DFT results

cubic Cs<sub>2</sub>SiH<sub>6</sub> (Fm-3m, cubic), Ga dopant on a Si site, site fraction 1/8
functional: r²SCAN
remark: doubtful
⟨d⟩ from the doped site to its 6 NNs: 1.718 Å

wolframite-type ScTaO4 (P2/c), Hf substituting for Sc, 1 in 4
functional: r²SCAN
remark: doubtful
⟨d⟩ from the doped site to its 6 NNs: 2.091 Å
relative change in mean atomic volume: 0.878 %

ilmenite-type CaSnO<sub>3</sub>, Hf dopant on a Ca site, site fraction 1/6
functional: HSE
⟨d⟩ from the doped site to its 6 NNs: 2.129 Å
relative change in mean atomic volume: 0.971 %

tetragonal SrPt<sub>2</sub>Cd<sub>4</sub> (P4<sub>2</sub>/mnm, tetragonal), Ni dopant on a Pt site, site fraction 1/8
functional: r²SCAN
⟨d⟩ from the doped site to its 6 NNs: 2.673 Å
relative change in mean atomic volume: -0.890 %

h-W<sub>2</sub>N<sub>3</sub>, F dopant on a N site (6-fold site), x_F = 16.7%
functional: r2SCAN+D3(BJ)
⟨d⟩ from the doped site to its 6 NNs: 2.641 Å
relative change in mean atomic volume: 6.655 %

orthorhombic Y<sub>4</sub>AlS<sub>3</sub> (Cmmm, orthorhombic), O dopant on a S site (site 2 of 2), site fraction 1/12
functional: r²SCAN
remark: doubtful: the result may have an error that comes from the set-up or the analysis
⟨d⟩ from the doped site to its 6 NNs: 2.723 Å

delafossite CuAlO<sub>2</sub> (R-3m, rhombohedral), Ti dopant on an Al site, site fraction 1/16
functional: r²SCAN
remark: doubtful: the run may have ended in a false, metastable or unconverged electronic or spin state
⟨d⟩ from the doped site to its 6 NNs: 2.021 Å

monoclinic Sn<sub>5</sub>BiSe<sub>6</sub> (C2/m, monoclinic), In dopant on a Sn site (site 3 of 3), site fraction 1/20
functional: r²SCAN
⟨d⟩ from the doped site to its 6 NNs: 3.135 Å